Calculated properties

Q: What does hybrid DFT (HSE06) give for MgZnIn4Si2N8 [Amm2]?
A: The theoretical E<sub>g</sub> is 2.19 eV.

Task: estimate the HISS result for Zn<sub>4</sub>AuHf [#191].
Answer: theoretical E<sub>g</sub> 0.00 eV